Computed values

Calculations on PdNb2Si2 (No. 127) with r2SCAN+SOC yield a density of states within about 0.4 eV of the Fermi level of 0.532 states/eV per atom.
Calculations on Li_{Ni} in CuAl2-type NiTa2 (doped with 25% lithium) with hybrid DFT (HSE06) yield a density of states within about 0.4 eV of the Fermi level of 0.718 states/eV per atom.
With DFT (LDA), we obtain for InPt2Mg (No. 123) a density of states within about 0.4 eV of the Fermi level of 0.306 states/eV per atom.
With hybrid DFT (HSE06), we obtain for Sb_{Ta} in AlTa2C MAX phase (substituted fraction x = 1/16) a density of states within about 0.4 eV of the Fermi level of 0.283 states/eV per atom.